Task: estimate the HSE06 hybrid DFT result for Si-site Al complexed with Si-site vanadium in 4H-CSi (space group P6₃mc) (4H polytype, charge -1, spin 1/2, on the hexagonal site of Si and the quasi-cubic site of Si, about Cs symmetry, nucleus: Si with 4 C at 1.84 to 1.90 Å, 3.11 Å from the atom with the most spin, mean of 2 alike) (remark: the isotropic part lacks core polarization).
Answer: isotropic hyperfine interaction with the ²⁹Si nucleus -26.6 MHz and anisotropic HF interaction constant b for ²⁹Si (defined by A∥ = a + 2b) -1.64 MHz